DFT results

Compound & Space group & Method & Result \\
\hline
trigonal ordered LaAuSn0.5Si0.5 & P3m1 & r2SCAN & shear modulus 35.9 GPa; modulus of elasticity 93.7 GPa; Poisson's ratio σ 0.30; density 9.00 g cm⁻³; K 73.0 GPa; elastic anisotropy index Aᵁ 0.75 \\
orthorhombic NbTcP & Pnma & r2SCAN & abs. cross section per particle volume (small sphere in water, 400–700 nm) 10 μm²/μm³; abs. cross section per particle volume (small sphere in water, 700–1350 nm) 4.1 μm²/μm³ \\